- amorphous CaMgSi2O6, reaction Mg-O + NH3 → Mg-NH2 + H-O of one molecule with one Mg-O bond, at one 2.19 Å bond picked as typical, with the attacked Mg bonded to 6 O, and the leaving O to 1 Si, 2 Mg and 1 Ca at angles of 93°, 113° and 138° to the bond, with the molecule beside it, before it reacts: r²SCAN+rVV10 (remark: a learned potential made the glass; other bonds change too) QTAIM charge of the attacked Mg center 1.70 e, Bader charge on the leaving O atom -1.63 e, net atomic charge of the molecule's N from Bader analysis -1.28 e, net Bader charge on the transferring H 0.41 e